DFT results

wurtzite GaN (P6_3mc), Fe_i center, charge +1, spin 3/2, about C3v symmetry, nucleus: Ga with 4 N at 1.86 to 2.09 Å and 1 Fe at 2.29 Å, 2.29 Å from the atom with the most spin, mean of 3 alike | HSE06 hybrid DFT (remark: the isotropic part lacks core polarization) | ⁶⁹Ga principal hyperfine coupling constant (smallest in magnitude) -34.2 MHz | ⁶⁹Ga A-tensor eigenvalue of intermediate magnitude -35.6 MHz | largest-magnitude principal value of the ⁶⁹Ga hyperfine tensor -35.9 MHz